Simulation summary

r2SCAN+rVV10 gives the (12-32) surface of CuGe6Te7 (R3) a surface energy of 0.4 J/m2. r2SCAN gives Cs2TiTeS2 (Cmcm) a volume of 34 Å³/atom. HSE06 predicts that RaB2O4 (Pbcn, No. 60) has a calculated band gap of 6.1 eV. r2SCAN predicts that the (021) surface of TiTa3Si2 (Cmmm) has a work function of 4.1 eV. r2SCAN predicts that a (101)-oriented surface of RuOs3P8 (P2/m, No. 10) has a surface energy of 2.1 J/m2. HSE06 predicts that Ba3Cu2ScInO5Te2 (Cmce, No. 64) has a calculated band gap of 1.6 eV. r2SCAN predicts that VMn8Si2B9 (Cmcm, No. 63) (element: Si) has a surface energy of the lowest termination of the easiest face of 1.87 J/m², a work function of the lowest termination of the easiest face of 4.97 eV and a share of Si in the easiest face as seen from above of 88 %. PBEsol gives a (10-10)-oriented surface of CaRh3Zn2 (P6/mmm, No. 191) a surface energy of 1.6 J/m2. r2SCAN predicts that Mg3Ga8Al2Sn3P16 (Pmn21, No. 31) has a shear modulus of 42 GPa and a Young's modulus of 107 GPa. RPBE predicts that La2Rh2In (P4/mbm, No. 127) has an adsorption energy of N2 by RPBE of -0.14 eV. r2SCAN predicts that CuPb2Sn (I4/mcm, No. 140) has a calculated band gap of 0.0 eV. r2SCAN predicts that the (102) surface of Ga3BAs4 (I-42m) has a surface energy of 0.8 J/m2. r2SCAN gives Li4Sr2CaSi2N6 (Cm, No. 8) a density of 3.39 g/cm³, an energy above competing phases of 31 meV/atom and a cohesive energy of 4.41 eV/atom. HSE06 predicts that AuC12F23 (P1) has a calculated band gap of 3.9 eV. r2SCAN's bands fitted to HSE06's (with spin-orbit coupling) predicts that In8Ga3AlAs12 (I-4) (temperature: 300, bands: hse06, carriers: electrons, doping: 19) has a band gap of the bands used, in HSE06 with spin-orbit coupling of 0.61 eV. r2SCAN gives Cu4O3 (I41/amd, No. 141) a density of 6.06 g/cm³, an energy above competing phases of 13 meV/atom and a cohesive energy of 4.09 eV/atom. Experiment gives Cu4O3 (I41/amd) a density of 6.04 g/cm³ (paramelaconite, tetragonal). r2SCAN+rVV10 gives CdI (P-3m1, No. 164) a shear modulus of 8 GPa and a Young's modulus of 20 GPa. derived from r2SCAN, and from the RPA on the lowest face (on RPBE's orbitals, with r2SCAN's relaxation) gives LaSn (Cmcm, No. 63) a ratio of shear modulus times atomic spacing to surface energy by the RPA of 12.1. r2SCAN predicts that Ca4HfO4 (P4/nmm, No. 129) has a density of 5.00 g/cm³, an energy above competing phases of 66 meV/atom, a cohesive energy of 5.69 eV/atom and a states at Fermi level of 0.18 per eV per atom. HSE06 gives Gd5Lu3O12 (R-3, No. 148) a calculated least direct gap of 5.19 eV and a calculated band gap with spin-orbit coupling of 5.10 eV. r2SCAN+U gives NiAl2O4 (P1, No. 1) a volume of 9 Å³/atom. r2SCAN predicts that RbSr2GdSn12O16 (P1, No. 1) has a bulk modulus of 33 GPa. r2SCAN predicts that Sr2YCu3O7 (Pmmm, No. 47) has a shear modulus of 62 GPa and a Young's modulus of 162 GPa. r2SCAN predicts that Zr13Hg6N8 (R-3m) has a formation energy of -1.3 eV/atom.